HSE06 predicts that CaMnFeGe$_2$ (space group I$\bar{4}$m2) has a magnetic moment of 1.27 μB per atom. PBEsol predicts that the (100) surface of Rb2VCl3F (space group Immm) (6.3 Å film) (remark: not the ground state) has a magnetic moment of 0.43 μB per atom. LDA predicts that the (001) NiAu surface (space group P4/nmm) (6.9 Å film) has a magnetic moment of 0.27 μB per atom. HSE06 gives a (010) film of Ca2MnO4 (about 14 Å thick (on the ordered crystal's own axes), with Mg for the outermost Ca) a magnetic moment of 0.43 μB per atom. HSE06 gives the (110) Ca$_2$Cr$_3$O$_8$ surface (space group C2/m) (10.2 Å film) a magnetic moment of 0.46 μB per atom. vdW-DF predicts that ScMnPb (space group P$\bar{6}$2m) has a magnetic moment of 0.84 μB per atom. LDA gives the (010) MgVO$_3$ surface (space group Cmcm) (10.1 Å film) a magnetic moment of 0.20 μB per atom. HISS predicts that a slab cut parallel to the (0001) plane of Ru$_2$Co$_5$ (about 14 Å thick ({111} on the underlying cubic axes), with Ir for the outermost Ru) has a magnetic moment of 1.67 μB per atom. PBEsol gives a slab cut parallel to the (11$\bar{2}$0) plane of Ti$_2$InN (about 9 Å thick (on the ordered crystal's own axes), with Sc for the outermost In) a magnetic moment of 0.19 μB per atom. HSE06 predicts that MnFe$_2$PdNi$_2$ (space group P4/mmm) has a magnetic moment of 2.06 μB per atom. r2SCAN+rVV10 predicts that the (100) surface of Mn2Ga5 (space group P4/mbm) (4.3 Å film) has a magnetic moment of 1.07 μB per atom. r2SCAN predicts that the (101) MnAl surface (space group I4$_1$/amd) (9.9 Å film) has a magnetic moment of 1.57 μB per atom. AM05 predicts that the (100) Rh$_4$CoNi$_5$ surface (space group C2/m) (19.1 Å film) has a magnetic moment of 0.69 μB per atom. rVV10 predicts that an atomically thin sheet of TiVPtSe$_6$ (space group Cm) (2 layers) has a magnetic moment of 0.11 μB per atom. PBEsol gives the (11-20) surface of RhCo (space group P-3m1) (7.8 Å film) a magnetic moment of 0.89 μB per atom. r2SCAN gives Sc$_2$IrCo (space group Fm$\bar{3}$m) a magnetic moment of 0.10 μB per atom. HSE06+D3(BJ) gives an atomically thin sheet of PVS$_4$ (space group C2/m) (1 layer) a magnetic moment of 0.33 μB per atom. PBEsol predicts that the (11$\bar{2}$0) Ni$_3$Fe surface (space group R$\bar{3}$m) (4.9 Å film) has a magnetic moment of 1.20 μB per atom. r2SCAN predicts that the (010) surface of CoPt2Cu4 (space group Immm) (9.0 Å film) has a magnetic moment of 0.32 μB per atom. PBEsol gives KOsF$_6$ (space group R$\bar{3}$m) a magnetic moment of 0.38 μB per atom. PBEsol predicts that the (11-20) surface of Ru2IrCo4 (space group R3m) (3.9 Å film) has a magnetic moment of 0.94 μB per atom. PBEsol gives a slab cut parallel to the (101) plane of TaRu$_5$Si$_4$ (about 9 Å thick (on the ordered crystal's own axes), with Co for the outermost Ru) a magnetic moment of 0.03 μB per atom. HSE06 gives a slab cut parallel to the (110) plane of Ir$_2$CoZn (about 8 Å thick, with Fe for the outermost Co) a magnetic moment of 0.56 μB per atom. HSE06 gives the (11-20) surface of PtNi3 (space group R-3m) (3.9 Å film) a magnetic moment of 0.85 μB per atom.